Calculated properties

Gd3Sc3TeO12 (R3, rhombohedral) by DFT-r2SCAN -> mean electron effective mass 1.06 electron masses
Mg3Zn3SnO8 (C2/m), on the lattice of Mg3Zn3GeO8 by DFT-HSE06 -> calculated band gap 3.84 eV
NbP (Cmcm, orthorhombic) by DFT (LDA) -> density of states within about 0.2 eV of the Fermi level 0.526 states/eV per atom, mean Fermi velocity 4.480 10⁵ m/s
NaSrTlCl6 (P312, trigonal) by HISS -> calculated smallest direct gap 3.987 eV